Compound, Space group, System, Method, Remark, Isotropic ⁶⁹Ga hyperfine coupling a [MHz], Axial ⁶⁹Ga hyperfine coupling b (A∥ = a + 2b) [MHz]
α-gallium nitride, -, "(Fᵢ + Hᵢ) complex, charge +1, spin 1/2, about C1 symmetry, nucleus: Ga with 4 N at 1.93 to 1.96 Å, 4.32 Å from the atom with the most spin", r²SCAN on HSE06 geometries, "a lower, rearranged state exists; the isotropic part lacks core polarization; in a test radical the isotropic part was over 25% off the all-electron value", 19.5, 5.21
beta-gallium(III) oxide, -, "(Ge_Ga + Vac_Ga) complex, charge 0, spin 1, on the Ga site with 4 O at a mean 1.84 Å and the Ga site with 4 O at a mean 1.84 Å, about C2h symmetry, nucleus: Ga with 6 O at 1.92 to 2.11 Å, 3.47 Å from the atom with the most spin, mean of 2 alike", r²SCAN on HSE06 geometries, the isotropic part lacks core polarization; in a test radical the isotropic part was over 25% off the all-electron value, -1.64, 0.21
InGaZnO4, P2/m, "W on In's site next to a vacancy of In, Ga and Zn ordered in rows, charge +2, spin 1, on the In site with 6 O at a mean 2.19 Å and the In site with 6 O at a mean 2.19 Å, about C2 symmetry, nucleus: Ga with 5 O at 1.87 to 2.21 Å, 3.83 Å from the atom with the most spin, mean of 2 alike", r²SCAN on HSE06 geometries, the isotropic part lacks core polarization; in a test radical the isotropic part was over 25% off the all-electron value, -6.37, 0.15